tetragonal MgRu₂P₂ [I4/mmm, tetragonal]; r²SCAN; mean interband ε2 from 800 to 2500 nm: 16
CaAu5Zn [I-4m2]; r²SCAN; mean interband ε2 from 800 to 2500 nm: 41
tetragonal Y₄Ru₃Pt [P4/mmm, tetragonal]; r²SCAN; mean interband ε2 from 800 to 2500 nm: 33
monoclinic Y₆BiP₂Se₃ [C2/m, monoclinic]; r2SCAN+rVV10; mean interband ε2 from 800 to 2500 nm: 16
rhombohedral Sr₃Rh₂P [R3̄c, rhombohedral]; r²SCAN; mean interband ε2 from 800 to 2500 nm: 5.7
orthorhombic Y₂Ni₂Ge₃ [Cmcm, orthorhombic]; r²SCAN; mean interband ε2 from 800 to 2500 nm: 25
DyH2 [Fm-3m]; r²SCAN; mean interband ε2 from 800 to 2500 nm: 0.00
monoclinic Zr₆As₂O [C2/m, monoclinic]; r²SCAN; mean interband ε2 from 800 to 2500 nm: 34